First-principles data

Q: What does harmonic transition-state theory on RPBE//rev-vdW-DF2 give for the surface reaction SiH₃N(CH₃)₂* → SiH₂N(CH₃)₂* + H* on NiSi (111), Ni/Si-terminated, carrying 1.9 EtCp per nm² beforehand (slab area 1.54 × 10⁻¹⁴ cm² per cell) (remark: the saddle has no imaginary mode on a rigid slab; the saddle is mainly another motion than the bond's breaking; may be too fast, as any rise to the separated fragments isn't counted; the reactant is unbound in this method, so this means little)?
A: The log10 of the forward rate coefficient in s⁻¹ at 200 °C is 10.8, the log10 of the forward rate coefficient in s⁻¹ at 300 °C is 11.1 and the log10 of the forward rate coefficient in s⁻¹ at 400 °C is 11.3.

Task: estimate the harmonic transition-state theory on r2SCAN+rVV10//rev-vdW-DF2 result for the reaction Ni(CH2CHCH2)(Cp)* → Ni(Cp)* + CH2CHCH2* on Ni-terminated δ-Ni2Si(100) (axes b < a < c) precovered with 2.9 N(CH3)2 per nm² (slab area 1.05 × 10⁻¹⁴ cm² per cell) (remark: the same calculation in rev-vdW-DF2 missed its lab check on clean surfaces' barriers; the layer rearranges into a higher form than its reference, and a lower one may exist; an adsorbate's ring lies on the surface, and has nearly left its metal; the surface itself rearranges; may be too fast, as any rise to the separated fragments isn't counted).
Answer: log10 of the forward rate coefficient in s⁻¹ at 200 °C 5.0, log10 of the forward rate coefficient in s⁻¹ at 300 °C 6.5 and log10 of the forward rate coefficient in s⁻¹ at 400 °C 7.6

Q: What does harmonic transition-state theory on rev-vdW-DF2 give for the reaction AlCl3* → AlCl2* + Cl* on Al-terminated RuAl(100) precovered with 14.9 Al per nm² (1.07 nm² cell) (remark: this method missed its lab check on clean surfaces' barriers; the layer is metastable; may be too fast, as any rise to the separated fragments isn't counted)?
A: The log10 of the forward rate coefficient in s⁻¹ at 200 °C is 9.5, the log10 of the forward rate coefficient in s⁻¹ at 300 °C is 10.1, the log10 of the forward rate coefficient in s⁻¹ at 400 °C is 10.5 and the log10 of the reactive uptake coefficient per gas-surface collision at T = 300 °C is 0.0.

Task: estimate the harmonic transition-state theory on optB88-vdW//rev-vdW-DF2 result for the reaction Ni(CH₂CHCH)* → Ni* + CH₂CHCH* on Al/Ni-terminated NiAl(110) precovered with 6.4 Al(CH₃) per nm² (slab area 0.94 × 10⁻¹⁴ cm² per cell) (remark: the same calculation in rev-vdW-DF2 missed its lab check on clean surfaces' barriers; the layer rearranges into a higher form than its reference, and a lower one may exist; an adsorbed state may be short-lived).
Answer: log10 of the forward rate coefficient in s⁻¹ at 200 °C 7.8, log10 of the forward rate coefficient in s⁻¹ at 300 °C 8.8, log10 of the forward rate coefficient in s⁻¹ at 400 °C 9.4 and log10 of the reverse reaction rate per site in s⁻¹ at unit coverages and 300 °C 9.2

Q: What does harmonic transition-state theory on r2SCAN+rVV10//rev-vdW-DF2 give for the reaction cyclo[C(CH3)(O)CHCCCH]* → CH3C(O)CHCCCH* on Rh(100) (remark: the same calculation in rev-vdW-DF2 missed its lab check on barriers)?
A: The log10 of the forward rate coefficient in s⁻¹ at 200 °C is 1.9, the log10 of the forward rate coefficient in s⁻¹ at 300 °C is 4.0, the log10 of the forward rate coefficient in s⁻¹ at 400 °C is 5.5 and the log10 of the reverse rate coefficient in s⁻¹ at 300 °C is -4.6.

Q: What does harmonic transition-state theory on RPBE//rev-vdW-DF2 give for HCOOH* dissociation into HCO* and OH* on I-precovered Mo(110) (5.3 I/nm²) (slab area 1.12 × 10⁻¹⁴ cm² per cell) (remark: the layer rearranges into a higher form than its reference, and a lower one may exist; the reactant is unbound in this method, so this means little)?
A: The log10 of the forward rate coefficient in s⁻¹ at 200 °C is 10.4, the log10 of the forward rate coefficient in s⁻¹ at 300 °C is 10.9 and the log10 of the forward rate coefficient in s⁻¹ at 400 °C is 11.3.

Task: estimate the harmonic transition-state theory on RPBE//rev-vdW-DF2 result for Al(CH₃)₂Cl(ads) → Al(CH₃)₂(ads) + Cl(ads) on acac-precovered (2.5 nm⁻²) Al/Sc-terminated Al₃Sc(111) (2.03 nm² cell, acac: acetylacetonate) (remark: the barrier may be too high, as the path starts above the reactants' lowest state; may be too fast, as any rise to the separated fragments isn't counted).
Answer: log10 of the forward rate coefficient in s⁻¹ at 200 °C 10.1, log10 of the forward rate coefficient in s⁻¹ at 300 °C 10.5, log10 of the forward rate coefficient in s⁻¹ at 400 °C 10.8 and log₁₀ of the reaction probability per gas-surface collision at 300 °C, without blocking by the layer -1.0

Task: estimate the harmonic transition-state theory on optB88-vdW//rev-vdW-DF2 result for the reaction Hf(MeCp)(NH)* → Hf(MeCp)* + NH* on Hf/N-terminated HfN(100) (remark: the same calculation in rev-vdW-DF2 missed its lab check on barriers).
Answer: log10 of the forward rate coefficient in s⁻¹ at 200 °C -11.9, log10 of the forward rate coefficient in s⁻¹ at 300 °C -7.6, log10 of the forward rate coefficient in s⁻¹ at 400 °C -4.6 and log10 of the reverse reaction rate per site in s⁻¹ at unit coverages and 300 °C 9.3

Q: What does harmonic transition-state theory on r2SCAN+rVV10//rev-vdW-DF2 give for the reaction SiH3SiH2SiH2* → SiH3SiH2* + SiH2* on Co/Si-terminated CoSi2(110) (remark: the same calculation in rev-vdW-DF2 missed its lab check on barriers; a bond is so stretched that an adsorbate may be little more than its pieces; the barrier may be far too high, as the path may not begin at the reactant's lowest pose)?
A: The log10 of the forward rate coefficient in s⁻¹ at 200 °C is 2.7, the log10 of the forward rate coefficient in s⁻¹ at 300 °C is 4.5, the log10 of the forward rate coefficient in s⁻¹ at 400 °C is 5.8 and the log10 of the reverse reaction rate per site in s⁻¹ at unit coverages and 300 °C is 0.3.

Q: What does harmonic transition-state theory on rev-vdW-DF2 give for Al(CH₃CH(CH₂)CH₃)* + H* → Al* + CH₃CH(CH₃)CH₃* at the Al-terminated Ni₂Al₃(101̄1) surface (remark: this method missed its lab check on barriers)?
A: The 200 °C forward rate constant per site at unit coverages, log10(k/s⁻¹) is -6.3, the 300 °C forward rate constant per site at unit coverages, log10(k/s⁻¹) is -2.9, the 400 °C forward rate constant per site at unit coverages, log10(k/s⁻¹) is -0.5 and the log10 of the reverse reaction rate per site in s⁻¹ at unit coverages and 300 °C is -1.7.

Q: What does harmonic transition-state theory on rev-vdW-DF2 give for AlH(CH₃)₂* → Al(CH₃)₂* + H* on η2-CuAl(001) (Al/Cu-terminated, axis convention b < c < a) (remark: this method missed its lab check on barriers)?
A: The log10 of the forward rate coefficient in s⁻¹ at 200 °C is 6.6, the log10 of the forward rate coefficient in s⁻¹ at 300 °C is 7.8, the log10 of the forward rate coefficient in s⁻¹ at 400 °C is 8.6, the log10 of the reverse reaction rate per site in s⁻¹ at unit coverages and 300 °C is 9.3 and the log10 of the reactive uptake coefficient per gas-surface collision at T = 300 °C is 0.0.

Task: estimate the harmonic transition-state theory on optB88-vdW//rev-vdW-DF2 result for the reaction Ru(Me-amd)2(CO)2* → Ru(Me-amd)2(CO)* + CO* on Ru(10-15) precovered with 5.9 CO per nm² (1.69 nm² cell, Me-amd: N,N'-dimethylacetamidinate) (remark: the same calculation in rev-vdW-DF2 missed its lab check on clean surfaces' barriers; the saddle has no imaginary mode on a rigid slab; may be too fast, as any rise to the separated fragments isn't counted).
Answer: log10 of the forward rate coefficient in s⁻¹ at 200 °C 8.2, log10 of the forward rate coefficient in s⁻¹ at 300 °C 9.0 and log10 of the forward rate coefficient in s⁻¹ at 400 °C 9.5

Q: What does harmonic transition-state theory on rev-vdW-DF2 give for the reaction Hf(CH3)2Cp2* + H* → Hf(CH3)Cp2* + CH4* on Si-terminated HfSi(210) (axes b < c < a) (remark: this method missed its lab check on barriers; the saddle is only one stage's, and another may be higher; DFT didn't follow the whole path)?
A: The 200 °C forward rate constant per site at unit coverages, log10(k/s⁻¹) is -2.6, the 300 °C forward rate constant per site at unit coverages, log10(k/s⁻¹) is 0.2, the 400 °C forward rate constant per site at unit coverages, log10(k/s⁻¹) is 2.1 and the log10 of the reverse reaction rate per site in s⁻¹ at unit coverages and 300 °C is -7.8.

Task: estimate the harmonic transition-state theory on RPBE//rev-vdW-DF2 result for the reaction BHF* → BH* + F* on Ir(100).
Answer: log10 of the forward rate coefficient in s⁻¹ at 200 °C 2.8, log10 of the forward rate coefficient in s⁻¹ at 300 °C 4.4, log10 of the forward rate coefficient in s⁻¹ at 400 °C 5.5 and log10 of the reverse reaction rate per site in s⁻¹ at unit coverages and 300 °C 5.4

Q: What does harmonic transition-state theory on rev-vdW-DF2 give for the reaction Al(CH3)2Cl* → Al(CH3)2* + Cl* on Al-terminated θ-CuAl2(001) precovered with 1.1 iPr-amd per nm² (1.83 nm² cell, iPr-amd: N,N'-diisopropylacetamidinate) (remark: this method missed its lab check on clean surfaces' barriers; may be too fast, as any rise to the separated fragments isn't counted)?
A: The log10 of the forward rate coefficient in s⁻¹ at 200 °C is 10.4, the log10 of the forward rate coefficient in s⁻¹ at 300 °C is 10.8, the log10 of the forward rate coefficient in s⁻¹ at 400 °C is 11.1 and the log₁₀ of the reaction probability per gas-surface collision at 300 °C, without blocking by the layer is 0.0.

Q: What does harmonic transition-state theory on RPBE//rev-vdW-DF2 give for the reaction SiF3N(CH3)2* → SiF2N(CH3)2* + F* on Si-terminated Mo5Si3(110) (remark: the reactant is unbound in this method, so this means little)?
A: The log10 of the forward rate coefficient in s⁻¹ at 200 °C is -4.3, the log10 of the forward rate coefficient in s⁻¹ at 300 °C is -1.8 and the log10 of the forward rate coefficient in s⁻¹ at 400 °C is 0.0.